Calculated properties

Compound & System & Theory & Remark & Barrier height [eV] & Activation energy of the reverse reaction starting from the adsorbed products [eV] \\
\hline
otherwise H-covered diamond(001)-2×1 & reaction F* + H* → HF(g) (recombinative desorption) at the two atoms of one dimer (C-F and C-H), 1.01 nm² cell & ωB97M-V//r2SCAN+rVV10 with a CCSD(T) cluster correction & r2SCAN+rVV10 missed its lab check on barriers & 3.76 & 1.12 \\